Computed values

FrK2H3 (P-3m1), (11-20) surface, 4.1 Å film; GGA-PBEsol; surface energy 0.2 J/m2
BaSrZnP₂(100) surface (Cmc2₁), film 8.5 angstroms in thickness; LDA (remark: doubtful: it includes the strain energy of another functional's geometry); surface energy 1.0 J/m2
Fe2GeSi (P4/mmm), (110) surface, 3.9 Å film; GGA-PBEsol; surface energy 1.7 J/m2
RuIn₃(100) surface (Pnma), film 7.3 angstroms in thickness; HSE06 (remark: doubtful: it includes the strain energy of another functional's geometry); surface energy 1.3 J/m2
Pt₃Ag₅(110) surface (P4/mmm), film 9.9 angstroms in thickness; GGA-PBEsol; surface energy 1.5 J/m2
RbK3Na2As2 (P3m1), (11-20) surface, 13.3 Å film; PET-OMat-S (machine-learned potential); surface energy 0.3 J/m2
Zr₂V₃Ir(10-10) surface (P6₃/mmc), film 8.9 angstroms in thickness; HSE12s (remark: doubtful: it includes the strain energy of another functional's geometry); surface energy 2.4 J/m2
Ir₃Pt(100) surface (I4/mmm), film 3.8 angstroms in thickness; GGA-PBEsol; surface energy 3.0 J/m2